Relaxed structures from a DFT study of these cases:
- S on Si's site with added H near the interface of HfO2/SiO2 on Si0.75Ge0.25(001) strained to Si
- S on Si's site near the interface of HfO2/SiO2 on Si0.75Ge0.25(001) strained to Si

They can include metastable forms and reference structures, such as a clean host or a free molecule. Learned potentials proposed many of the starting structures, and made any amorphous part.

A periodic cell (Ge22H4Hf33O130SSi99, charge +1, net moment 1 μB), relaxed in r2SCAN:
289
Lattice="10.8885 0 0 0 10.8885 0 1.0626 -0.3853 38.1647" pbc="T T T"
O 2.828 2.791 0.094
O 8.297 8.159 0.142
Si 4.038 3.885 0.214
Si 9.467 9.289 0.193
Si 1.583 1.768 0.323
Si 1.989 7.075 0.287
Si 4.059 9.411 0.274
Si 7.196 6.997 0.395
Si 7.493 1.822 0.482
Si 9.134 3.592 0.482
Ge 2.817 0.079 1.537
Si 0.233 8.157 1.492
Si 8.508 0.071 1.63
Si 5.665 2.8 1.599
Si 3.062 5.527 1.635
Ge 5.577 8.198 1.622
Ge 8.292 5.408 1.731
Ge 0.055 2.771 1.762
Si 4.28 1.404 2.927
Ge 1.544 4.233 2.987
Si 9.796 6.812 2.954
Si 1.506 9.543 2.962
Ge 7.007 9.635 2.958
Si 6.898 4.115 3.127
Si 4.323 6.829 3.106
Si 9.754 1.313 3.172
Ge 8.389 8.181 4.339
Si 5.603 0.072 4.355
Si 8.325 2.733 4.414
Ge 2.913 2.758 4.352
Si 0.187 5.528 4.424
Si 2.898 8.223 4.361
Si 0.246 -0.028 4.466
Si 5.637 5.498 4.512
Si 6.968 1.383 5.748
Si 1.553 6.873 5.743
Si 4.27 9.59 5.744
Si 1.565 1.39 5.803
Si 4.245 4.123 5.775
Si 9.707 4.119 5.758
Si 7.027 6.862 5.822
Si 9.73 9.535 5.771
Ge 8.347 0.019 7.139
Ge 5.6 2.731 7.133
Si 11.048 2.751 7.143
Ge 2.891 5.499 7.147
Si 5.643 8.255 7.142
Si 2.953 0.065 7.159
Si 8.396 5.492 7.162
Ge 11.057 8.162 7.165
Si 9.711 1.38 8.547
Si 1.501 4.12 8.507
Ge 6.98 4.136 8.527
Si 4.301 6.876 8.492
Ge 1.554 9.588 8.533
Si 4.282 1.394 8.581
Si 9.709 6.813 8.593
Si 7.004 9.566 8.579
Si 11.038 0.017 9.924
Si 2.898 2.808 9.85
Si 5.624 5.539 9.875
Si 11.081 5.455 9.936
Ge 2.945 8.187 9.939
Si 8.351 8.19 9.95
Si 5.66 0.051 9.963
Ge 8.321 2.727 9.979
Si 1.572 1.404 11.146
Si 4.152 4.298 11.146
Si 9.716 4.104 11.287
Si 1.544 6.817 11.308
Si 6.976 6.82 11.287
Si 4.372 9.538 11.29
Si 7.069 1.266 11.448
Si 9.7 9.539 11.353
Ge 3.001 0.11 12.515
Ge 11.066 2.65 12.556
Ge 8.313 5.427 12.68
Si 2.95 5.553 12.686
Si 11.092 8.171 12.677
Ge 5.679 8.169 12.757
Si 8.375 -0.078 12.867
S 5.825 2.522 13.005
Ge 1.589 4.058 13.879
Si 1.681 9.568 13.878
Si 9.822 1.289 14.089
Si 9.755 6.794 14.078
Si 4.351 1.23 14.171
Si 7.049 4.03 14.236
Si 4.232 6.881 14.182
Ge 7.046 9.446 14.381
Si 2.705 2.528 15.237
Si 0.611 0.152 15.305
Si 10.953 5.18 15.255
Si 8.779 2.895 15.389
Si 3.262 8.722 15.388
Si 5.792 5.692 15.458
Si 5.095 10.321 15.492
Si 8.261 7.74 15.634
O 1.697 1.321 15.681
O 9.86 4.06 15.823
O 7.101 6.601 15.822
H 0.824 5.815 16.35
O 3.075 3.314 16.593
O 8.231 2.123 16.711
O 11.23 10.257 16.718
O 2.462 8.606 16.838
H 5.334 -0.121 16.892
O 5.087 5.398 16.888
O 8.871 8.001 17.129
Si 1.278 9.342 17.708
O 6.511 3.556 17.971
Si 7.873 2.698 18.194
Si 2.607 3.348 18.151
O 10.054 5.875 18.164
O 1.087 3.95 18.253
Si 5.333 4.623 18.29
Si 9.777 7.457 18.382
O 11.194 8.237 18.368
O 2.687 1.852 18.721
O 9.245 3.443 18.672
O 3.858 4.163 18.815
Si 10.522 4.465 18.843
O 1.974 10.227 18.861
O 7.401 1.521 19.163
O 5.977 5.541 19.449
Si 2.078 0.728 19.705
O 8.995 7.706 19.797
O 0.578 1.256 20.055
O 6.663 10.061 20.148
Si 7.527 0.533 20.432
O 10.745 4.725 20.403
O 9.131 0.261 20.563
O 2.947 0.555 21.043
Si 6.4 5.175 20.979
Si 10.388 1.02 21.216
O 7.842 4.509 21.233
Si 9.198 7.977 21.395
Hf 5.997 8.796 21.495
O 5.29 4.146 21.597
O 6.397 6.653 21.663
O 10.379 8.938 21.721
O 7.094 1.184 21.831
O 3.255 5.74 21.82
Hf 9.719 4.448 22.014
O 4.144 8.214 22.016
O 10.031 2.405 22.054
O 9.323 6.567 22.244
O 7.866 8.567 22.222
O 2.864 3.121 22.326
O 1.549 7.679 22.306
Si 3.893 4.351 22.356
O 11.024 0.26 22.498
Si 3.015 7.171 22.524
O 5.379 10.274 22.749
Hf 3.16 1.019 22.965
O 11.297 4.801 23.311
Hf 0.692 9.215 23.281
O 2.58 9.938 23.448
Hf 7.585 6.634 23.504
Hf 6.581 0.834 23.72
O 4.911 1.951 23.756
O 1.589 1.796 23.887
O 3.84 4.59 24.011
O 6.473 5.004 23.975
Hf 10.435 1.52 24.126
O 8.863 4.851 24.109
O 8.41 1.972 24.172
O 3.35 7.199 24.2
O 5.879 7.613 24.187
Hf 1.848 3.812 24.339
Hf 4.431 9.185 24.299
O 11.464 7.811 24.817
Hf 10.432 6.018 24.903
O 10.635 10.583 24.896
O 8.735 7.442 24.952
Hf 5.039 5.915 25.141
O 6.215 10.132 25.064
O 3.712 0.325 25.212
Hf 7.502 3.596 25.174
O 11.001 3.058 25.418
O 1.382 5.464 25.631
O 6.584 1.658 25.718
Hf 4.544 2.189 25.893
O 2.717 2.994 26.06
O 5.587 4.002 26.082
Hf 2.155 7.303 26.173
O 3.713 8.759 26.195
O 6.699 6.26 26.476
O 3.76 6.012 26.666
O 8.598 9.757 26.686
O 9.789 5.98 26.773
Hf 6.813 -0.263 26.932
Hf 8.296 7.575 26.95
O 1.45 0.762 27.008
O 1.276 9.104 27.028
Hf 10.516 10.406 26.952
O 7.994 3.745 27.065
Hf 3.012 10.461 27.067
O 9.919 1.44 27.191
Hf 0.933 2.701 27.32
O 4.688 0.869 27.513
O 6.494 8.793 27.721
Hf 6.506 4.903 28.049
O 1.941 6.888 28.23
O 9.969 7.931 28.182
O 7.263 1.117 28.359
O 10.386 3.899 28.363
Hf 8.872 2.481 28.538
O 2.239 3.773 28.479
O 4.902 3.646 28.598
Hf 3.374 5.455 28.651
O 8.018 6.161 28.706
Hf 9.95 5.84 28.914
O 5.22 6.368 29.007
O 2.763 9.707 29.025
O 10.614 10.32 29.034
Hf 0.829 8.498 29.137
Hf 5.593 1.867 29.364
O 0.917 1.852 29.505
O 7.293 3.458 29.561
Hf 5.761 8.308 29.551
O 5.403 10.464 29.815
O 3.725 1.493 30.056
O 11.063 6.924 30.276
O 9.271 1.87 30.434
Hf 2.349 2.952 30.36
O 2.901 5.097 30.538
O 7.377 8.19 30.529
Hf 10.892 0.476 30.745
Hf 3.601 10.347 30.676
O 9.528 4.657 30.893
O 4.393 8.453 31.047
O 0.913 9.35 31.046
O 5.843 2.493 31.396
Hf 7.92 3.232 31.551
O 1.94 0.847 31.759
O 1.045 3.677 31.809
Si 10.567 4.494 32.111
Si 7.702 8.393 32.098
O 3.491 3.367 32.231
O 7.064 4.918 32.227
Hf 11.154 7.856 32.296
O 9.872 0.081 32.437
O 2.382 7.2 32.418
O 9.162 7.831 32.369
O 7.451 9.941 32.47
Hf 2.503 5.173 32.613
Si 4.823 2.589 32.669
O 7.796 1.697 32.791
O 11.223 5.802 32.782
O 6.487 7.58 32.911
O 3.205 9.827 32.857
O 4.255 1.107 33.049
Si 8.397 0.235 33.078
Si 2.741 0.465 33.146
O 4.711 5.93 33.096
Hf 4.044 7.94 33.114
O 9.742 3.577 33.21
Si 6.361 5.926 33.24
O 5.431 3.314 34.001
O 11.193 8.712 34.089
O 1.915 0.773 34.464
O 2.422 5.178 34.58
O 8.249 0.054 34.704
O 7.172 5.828 34.656
Si 9.963 3.427 34.868
O 3.404 7.594 34.976
O 11.49 2.879 35.212
O 8.774 2.5 35.419
O 9.625 4.905 35.417
O 9.248 7.463 35.401
O 3.473 2.538 35.488
Si 5.1 2.794 35.524
Si 10.748 8.129 35.515
Si 1.94 1.959 35.577
Si 8.477 6.052 35.605
Si 2.425 6.433 35.593
Si 7.79 1.233 35.706
O 6.178 1.562 35.672
O 11.809 6.968 35.893
O 5.431 3.794 36.777
O 10.802 9.21 36.766
O 1.841 1.274 37.047
O 2.837 5.862 37.069
O 7.863 5.98 37.112
O 8.109 0.77 37.216
H 5.777 9.601 37.237
H 10.704 3.651 37.337
O 4.003 7.93 37.973

A periodic cell (Ge22H4Hf33O130SSi99, charge +1, net moment 1 μB), relaxed in r2SCAN:
289
Lattice="10.8885 0 0 0 10.8885 0 1.0626 -0.3853 38.1647" pbc="T T T"
O 2.851 2.759 0.099
O 8.319 8.129 0.149
Si 4.058 3.856 0.221
Si 9.485 9.263 0.199
Si 1.599 1.743 0.323
Si 2.007 7.049 0.285
Si 4.08 9.382 0.274
Si 7.212 6.972 0.4
Si 7.515 1.793 0.476
Si 9.154 3.564 0.48
Ge 2.834 0.048 1.534
Si 0.255 8.128 1.494
Si 8.526 0.045 1.632
Si 5.69 2.761 1.599
Si 3.079 5.5 1.635
Ge 5.595 8.173 1.628
Ge 8.31 5.378 1.73
Ge 0.073 2.745 1.764
Si 4.307 1.362 2.926
Ge 1.565 4.203 2.99
Si 9.818 6.778 2.952
Si 1.53 9.51 2.962
Ge 7.029 9.606 2.962
Si 6.927 4.073 3.127
Si 4.343 6.797 3.106
Si 9.776 1.283 3.173
Ge 2.945 2.726 4.34
Ge 8.412 8.148 4.336
Si 5.622 0.029 4.368
Si 8.358 2.702 4.427
Si 0.209 5.497 4.429
Si 2.919 8.19 4.365
Si 5.658 5.453 4.5
Si 0.271 10.83 4.462
Si 6.984 1.356 5.747
Si 1.572 6.845 5.75
Si 1.61 1.355 5.785
Si 4.263 4.094 5.776
Si 9.751 4.083 5.779
Si 7.055 6.804 5.801
Si 4.296 9.531 5.765
Si 9.751 9.506 5.763
Ge 8.365 -0.011 7.123
Si 0.242 2.718 7.147
Ge 5.615 2.707 7.135
Si 5.668 8.154 7.142
Si 2.977 0.032 7.158
Ge 2.91 5.469 7.155
Si 8.419 5.46 7.165
Ge 11.074 8.137 7.166
Si 9.761 1.356 8.496
Ge 7.001 4.106 8.531
Si 4.313 6.8 8.545
Si 7.02 9.493 8.522
Ge 1.577 9.56 8.532
Si 4.306 1.361 8.581
Si 1.559 4.1 8.557
Si 9.731 6.784 8.594
Si 5.693 -0.029 9.881
Si 11.043 -0.007 9.901
Ge 8.387 2.693 9.914
Si 2.964 2.774 9.921
Si 8.37 8.172 9.934
Si 11.092 5.433 9.955
Si 5.652 5.46 9.956
Ge 2.965 8.169 9.951
Si 1.539 1.398 11.135
Si 7.154 1.159 11.232
Si 9.69 4.098 11.289
Si 1.555 6.807 11.318
Si 6.982 6.84 11.291
Si 9.71 9.527 11.34
Si 4.381 9.553 11.28
Si 4.229 4.21 11.366
Ge 2.979 0.126 12.484
Ge 11.043 2.654 12.556
Ge 8.295 5.453 12.687
Si 11.102 8.174 12.68
Si 8.361 -0.064 12.799
Si 2.935 5.576 12.762
Ge 5.681 8.198 12.757
S 5.533 2.864 12.928
Ge 1.513 4.092 13.901
Si 1.643 9.63 13.875
Si 9.748 1.312 14.067
Si 4.224 1.36 14.122
Si 9.709 6.85 14.077
Si 6.913 4.154 14.229
Si 4.216 6.968 14.21
Ge 7.038 9.524 14.353
Si 10.846 5.205 15.244
Si 0.529 0.191 15.313
Si 2.596 2.561 15.27
Si 8.643 2.917 15.331
Si 3.25 8.836 15.374
Si 5.088 10.467 15.415
Si 5.767 5.808 15.507
Si 8.237 7.833 15.646
O 1.559 1.39 15.741
O 9.708 4.104 15.754
O 7.046 6.746 15.896
H 0.722 5.786 16.363
O 3.041 3.342 16.607
O 8.13 2.158 16.675
O 11.174 10.253 16.707
H 5.338 0.037 16.81
O 2.474 8.694 16.833
O 5.049 5.468 16.919
O 8.889 8.077 17.126
Si 1.257 9.379 17.701
O 6.448 3.584 17.981
Si 7.816 2.727 18.172
Si 2.566 3.391 18.163
O 1.039 3.978 18.242
O 10.008 5.908 18.161
Si 5.288 4.668 18.305
Si 9.772 7.497 18.378
O 11.21 8.242 18.364
O 9.197 3.471 18.628
O 2.661 1.9 18.746
O 3.807 4.221 18.826
Si 10.471 4.49 18.829
O 1.93 10.279 18.855
O 7.375 1.545 19.151
O 5.949 5.572 19.465
Si 2.047 0.768 19.713
O 8.989 7.748 19.794
O 11.438 1.297 20.068
O 6.642 10.086 20.145
Si 7.502 0.563 20.425
O 10.698 4.733 20.391
O 9.105 0.29 20.564
O 2.918 0.575 21.047
Si 6.382 5.195 20.988
Si 10.361 1.046 21.225
O 7.822 4.527 21.238
Si 9.184 8.002 21.395
Hf 5.983 8.817 21.492
O 5.273 4.162 21.602
O 6.382 6.673 21.673
O 10.366 8.958 21.726
O 7.066 1.214 21.825
O 3.24 5.759 21.823
Hf 9.699 4.469 22.018
O 4.133 8.232 22.025
O 10.007 2.427 22.069
O 9.304 6.589 22.239
O 7.85 8.591 22.221
O 2.846 3.14 22.331
O 1.536 7.698 22.31
Si 3.877 4.369 22.36
O 10.997 0.279 22.503
Si 3.002 7.188 22.528
O 5.365 10.292 22.748
Hf 3.145 1.035 22.968
O 11.285 4.821 23.31
Hf 0.678 9.234 23.286
Hf 7.572 6.654 23.508
O 2.566 9.956 23.451
Hf 6.566 0.853 23.717
O 4.895 1.968 23.76
O 1.573 1.81 23.889
O 3.826 4.608 24.014
O 6.462 5.02 23.975
Hf 10.419 1.536 24.134
O 8.85 4.87 24.111
O 8.395 1.986 24.174
O 3.337 7.215 24.203
O 5.867 7.629 24.197
Hf 1.834 3.827 24.339
Hf 4.42 9.201 24.299
O 11.454 7.826 24.82
Hf 10.422 6.033 24.905
O 10.626 10.595 24.899
O 8.727 7.458 24.956
Hf 5.029 5.928 25.144
O 6.207 10.148 25.06
O 3.703 0.337 25.216
Hf 7.489 3.611 25.176
O 10.989 3.076 25.421
O 1.372 5.479 25.632
O 6.571 1.672 25.719
Hf 4.533 2.201 25.898
O 2.705 3.007 26.059
O 5.576 4.015 26.083
Hf 2.146 7.316 26.173
O 3.705 8.772 26.196
O 6.693 6.267 26.478
O 3.751 6.024 26.667
O 8.59 9.766 26.689
O 9.78 5.989 26.775
Hf 6.803 -0.255 26.93
O 1.443 0.772 27.009
Hf 8.287 7.584 26.953
O 1.268 9.114 27.031
Hf 10.509 10.415 26.954
O 7.986 3.753 27.066
Hf 3.005 10.47 27.071
O 9.913 1.449 27.188
Hf 0.927 2.711 27.32
O 4.681 0.876 27.515
O 6.488 8.8 27.719
Hf 6.499 4.91 28.051
O 1.933 6.896 28.232
O 9.961 7.938 28.187
O 7.258 1.123 28.356
O 10.379 3.906 28.364
Hf 8.866 2.488 28.537
O 2.233 3.781 28.479
O 4.897 3.648 28.598
Hf 3.365 5.465 28.65
O 8.01 6.166 28.709
Hf 9.942 5.846 28.916
O 5.213 6.373 29.006
O 2.757 9.713 29.028
O 10.609 10.328 29.035
Hf 0.822 8.504 29.14
Hf 5.59 1.871 29.364
O 0.915 1.859 29.507
O 7.288 3.463 29.562
Hf 5.758 8.312 29.551
O 5.401 10.466 29.814
O 3.722 1.495 30.058
O 11.058 6.928 30.278
O 9.267 1.873 30.433
Hf 2.349 2.957 30.359
O 2.901 5.1 30.539
O 7.374 8.187 30.53
Hf 10.89 0.482 30.745
Hf 3.6 10.349 30.678
O 9.526 4.658 30.897
O 4.393 8.454 31.048
O 0.908 9.352 31.048
O 5.843 2.493 31.397
Hf 7.919 3.233 31.552
O 1.939 0.847 31.761
O 1.046 3.679 31.808
Si 10.567 4.493 32.113
Si 7.7 8.394 32.098
O 3.492 3.368 32.231
O 7.065 4.918 32.231
Hf 11.153 7.857 32.297
O 9.871 0.082 32.435
O 2.382 7.201 32.42
O 9.161 7.835 32.372
O 7.448 9.943 32.462
Hf 2.503 5.173 32.612
Si 4.823 2.589 32.67
O 7.796 1.697 32.793
O 11.223 5.802 32.783
O 6.488 7.581 32.916
O 3.204 9.825 32.858
O 4.254 1.106 33.047
Si 8.396 0.234 33.073
Si 2.741 0.463 33.146
O 4.713 5.93 33.098
Hf 4.044 7.939 33.116
O 9.748 3.572 33.213
Si 6.363 5.927 33.243
O 5.434 3.307 34.005
O 11.196 8.705 34.095
O 1.918 0.767 34.467
O 2.426 5.169 34.578
O 8.253 0.044 34.699
O 7.175 5.825 34.659
Si 9.97 3.418 34.87
O 3.407 7.587 34.978
O 11.498 2.872 35.217
O 8.783 2.487 35.421
O 9.629 4.895 35.421
O 9.253 7.453 35.407
O 3.481 2.53 35.493
Si 5.108 2.782 35.527
Si 10.754 8.117 35.52
Si 1.948 1.951 35.581
Si 8.481 6.043 35.608
Si 2.43 6.422 35.594
Si 7.798 1.22 35.704
O 6.186 1.55 35.672
O 11.815 6.955 35.895
O 5.444 3.776 36.785
O 10.812 9.194 36.773
O 1.853 1.261 37.05
O 2.846 5.842 37.065
O 7.869 5.965 37.116
O 8.123 0.746 37.211
H 5.801 9.57 37.236
H 10.729 3.627 37.338
O 4.028 7.899 37.972

A periodic cell (Ge22H4Hf33O130SSi99), relaxed in r2SCAN:
289
Lattice="10.8885 0 0 0 10.8885 0 1.0626 -0.3853 38.1647" pbc="T T T"
O 2.816 2.802 0.068
O 8.288 8.166 0.118
Si 4.026 3.895 0.214
Si 9.456 9.298 0.195
Si 1.576 1.777 0.325
Si 1.979 7.086 0.294
Si 4.049 9.418 0.278
Si 7.187 7.007 0.397
Si 7.483 1.831 0.487
Si 9.125 3.599 0.485
Ge 2.809 0.088 1.539
Si 0.222 8.168 1.495
Si 8.496 0.079 1.632
Si 5.652 2.813 1.592
Si 3.051 5.536 1.638
Ge 5.569 8.207 1.625
Ge 8.285 5.42 1.731
Ge 0.049 2.782 1.763
Si 4.272 1.42 2.927
Ge 1.537 4.242 2.995
Si 9.787 6.823 2.958
Si 1.496 9.554 2.965
Ge 6.998 9.644 2.964
Si 6.884 4.126 3.123
Si 4.313 6.838 3.109
Si 9.744 1.323 3.172
Ge 8.381 8.191 4.346
Si 5.594 0.09 4.355
Si 8.311 2.744 4.41
Ge 2.908 2.768 4.361
Si 0.178 5.539 4.429
Si 2.889 8.235 4.364
Si 0.236 -0.015 4.469
Si 5.627 5.505 4.516
Si 1.547 6.881 5.749
Si 4.26 9.611 5.74
Si 1.554 1.402 5.808
Si 6.96 1.395 5.755
Si 4.24 4.132 5.788
Si 9.689 4.128 5.754
Si 7.015 6.872 5.825
Si 9.723 9.546 5.777
Ge 8.341 0.03 7.148
Si 11.034 2.767 7.138
Si 5.629 8.274 7.133
Si 2.947 0.082 7.164
Ge 5.598 2.74 7.15
Ge 2.882 5.511 7.158
Si 8.383 5.5 7.163
Ge 11.052 8.173 7.172
Si 1.492 4.117 8.509
Ge 6.967 4.163 8.543
Si 4.305 6.892 8.489
Ge 1.551 9.601 8.538
Si 4.261 1.413 8.597
Si 9.707 1.395 8.554
Si 9.698 6.82 8.594
Si 6.991 9.575 8.581
Si 11.043 0.035 9.934
Si 2.917 2.869 9.865
Si 5.563 5.529 9.882
Si 11.077 5.464 9.933
Ge 2.94 8.193 9.94
Si 5.653 0.065 9.966
Ge 8.308 2.736 9.985
Si 8.337 8.193 9.953
Si 1.601 1.422 11.136
Si 4.298 4.163 11.229
Si 9.721 4.103 11.287
Si 1.549 6.813 11.313
Si 6.958 6.802 11.267
Si 4.373 9.54 11.293
Si 7.073 1.262 11.45
Si 9.7 9.54 11.351
Ge 3.024 0.128 12.528
Ge 11.082 2.649 12.554
Si 2.995 5.512 12.598
Ge 8.3 5.415 12.674
Si 11.095 8.168 12.67
Ge 5.678 8.153 12.751
Si 8.373 -0.076 12.859
S 5.923 2.422 13.161
Ge 1.631 4.061 13.852
Si 1.696 9.565 13.872
Si 9.828 1.282 14.078
Si 9.759 6.774 14.072
Si 4.378 1.197 14.235
Si 4.221 6.836 14.15
Si 7.085 4.021 14.279
Ge 7.051 9.436 14.368
Si 2.713 2.518 15.229
Si 10.99 5.17 15.236
Si 0.621 0.151 15.292
Si 8.823 2.899 15.397
Si 5.803 5.687 15.444
Si 3.264 8.675 15.373
Si 5.094 10.26 15.513
Si 8.264 7.735 15.617
O 1.677 1.34 15.695
O 7.083 6.625 15.845
O 9.931 4.037 15.852
H 0.849 5.827 16.331
O 3.073 3.317 16.591
O 8.276 2.124 16.728
O 11.238 10.255 16.713
O 2.456 8.575 16.833
O 5.092 5.389 16.881
H 5.335 10.667 16.927
O 8.875 8.002 17.123
Si 1.284 9.333 17.689
O 6.53 3.557 17.984
Si 2.619 3.347 18.143
Si 7.895 2.702 18.192
O 10.064 5.881 18.17
O 1.103 3.953 18.276
Si 5.342 4.62 18.276
Si 9.781 7.464 18.368
O 11.193 8.248 18.382
O 2.697 1.852 18.725
O 9.255 3.449 18.705
O 3.873 4.153 18.817
Si 10.535 4.473 18.84
O 1.987 10.217 18.851
O 7.417 1.527 19.169
O 5.975 5.54 19.447
Si 2.083 0.718 19.686
O 8.997 7.705 19.796
O 0.582 1.244 20.047
O 6.666 10.065 20.149
Si 7.534 0.536 20.428
O 10.753 4.74 20.408
O 9.134 0.251 20.576
O 2.944 0.551 21.038
Si 6.394 5.173 20.971
Si 10.396 1.016 21.209
O 7.836 4.515 21.248
Si 9.197 7.972 21.388
Hf 5.998 8.792 21.481
O 5.287 4.144 21.599
O 6.385 6.649 21.665
O 10.369 8.938 21.735
O 7.096 1.185 21.831
O 3.253 5.742 21.822
Hf 9.721 4.448 22
O 4.145 8.216 22.033
O 10.037 2.401 22.051
O 9.325 6.567 22.248
O 7.859 8.558 22.216
O 2.857 3.123 22.325
O 1.548 7.68 22.308
Si 3.89 4.35 22.353
O 11.037 0.262 22.495
Si 3.013 7.17 22.527
O 5.386 10.268 22.744
Hf 3.153 1.018 22.951
O 11.292 4.8 23.312
Hf 0.69 9.217 23.281
O 2.58 9.939 23.449
Hf 7.581 6.626 23.495
Hf 6.579 0.832 23.712
O 4.906 1.946 23.748
O 1.589 1.798 23.889
O 3.837 4.586 24.01
O 6.469 4.998 23.978
Hf 10.434 1.523 24.116
O 8.859 4.851 24.113
O 8.41 1.972 24.171
O 3.345 7.195 24.203
O 5.876 7.606 24.193
Hf 1.845 3.812 24.337
Hf 4.432 9.181 24.29
O 11.46 7.814 24.818
Hf 10.427 6.02 24.897
O 8.726 7.441 24.949
O 10.63 10.586 24.892
Hf 5.036 5.912 25.142
O 6.214 10.131 25.061
O 3.712 0.324 25.214
Hf 7.501 3.595 25.172
O 10.998 3.055 25.417
O 1.376 5.465 25.63
O 6.581 1.658 25.713
Hf 4.539 2.187 25.883
O 2.714 2.995 26.06
O 5.584 3.999 26.086
Hf 2.151 7.303 26.171
O 3.71 8.759 26.19
O 6.693 6.261 26.479
O 3.756 6.011 26.666
O 8.594 9.759 26.684
O 9.785 5.983 26.769
Hf 6.81 -0.258 26.927
Hf 8.291 7.576 26.945
Hf 10.514 10.408 26.949
O 1.448 0.762 27.005
O 1.273 9.107 27.026
O 7.991 3.748 27.064
Hf 3.011 10.461 27.062
O 9.916 1.44 27.193
Hf 0.931 2.701 27.319
O 4.685 0.874 27.51
O 6.487 8.8 27.718
Hf 6.503 4.905 28.049
O 1.939 6.892 28.229
O 9.966 7.935 28.178
O 7.259 1.121 28.356
O 10.383 3.902 28.359
Hf 8.87 2.485 28.537
O 2.234 3.777 28.477
O 4.897 3.655 28.605
Hf 3.372 5.458 28.652
O 8.015 6.163 28.704
Hf 9.948 5.843 28.911
O 5.217 6.374 29.006
O 2.761 9.711 29.023
O 10.611 10.323 29.032
Hf 0.826 8.501 29.136
Hf 5.589 1.871 29.363
O 0.913 1.855 29.501
Hf 5.754 8.315 29.548
O 7.29 3.461 29.559
O 5.4 10.473 29.816
O 3.718 1.498 30.051
O 11.061 6.927 30.27
O 9.269 1.874 30.431
Hf 2.343 2.958 30.359
O 2.894 5.101 30.537
O 7.371 8.195 30.523
Hf 10.888 0.48 30.743
Hf 3.597 10.353 30.676
O 9.525 4.662 30.886
O 4.388 8.46 31.043
O 0.907 9.353 31.044
O 5.836 2.5 31.392
Hf 7.916 3.238 31.551
O 1.934 0.85 31.754
O 1.038 3.68 31.806
Si 10.56 4.498 32.107
Si 7.697 8.395 32.093
O 3.484 3.37 32.227
O 7.056 4.924 32.22
Hf 11.15 7.861 32.299
O 9.866 0.086 32.433
O 2.377 7.204 32.414
O 9.157 7.831 32.358
O 7.448 9.942 32.466
Hf 2.498 5.176 32.616
Si 4.817 2.594 32.667
O 7.788 1.697 32.778
O 11.219 5.805 32.777
O 6.481 7.583 32.905
O 3.197 9.83 32.853
O 4.249 1.108 33.036
Si 8.391 0.238 33.077
Si 2.734 0.469 33.144
O 4.705 5.935 33.091
Hf 4.038 7.944 33.116
O 9.73 3.583 33.202
Si 6.355 5.93 33.238
O 5.425 3.318 33.996
O 11.18 8.722 34.084
O 1.906 0.777 34.458
O 2.42 5.188 34.577
O 8.24 0.061 34.7
O 7.166 5.832 34.65
Si 9.954 3.433 34.866
O 3.396 7.6 34.97
O 11.483 2.884 35.196
O 8.761 2.506 35.402
O 9.618 4.914 35.406
O 9.238 7.469 35.385
O 3.464 2.543 35.467
Si 5.091 2.801 35.525
Si 10.736 8.139 35.515
Si 1.932 1.963 35.576
Si 8.469 6.06 35.607
Si 2.417 6.441 35.598
Si 7.781 1.239 35.708
O 6.168 1.567 35.662
O 11.797 6.973 35.872
O 5.421 3.804 36.769
O 10.795 9.217 36.76
O 1.833 1.281 37.041
O 2.824 5.874 37.069
O 7.854 5.989 37.108
O 8.106 0.78 37.212
H 5.764 9.605 37.235
H 10.685 3.646 37.329
O 3.995 7.936 37.965
